Computed values

formula	system	functional	minimum Cr–S interatomic distance in charge state +2 [Å]	minimum Cr–S interatomic distance in charge state +1 [Å]
galena (lead monosulfide)	Crᵢ	hybrid DFT (HSE06)	2.42	2.50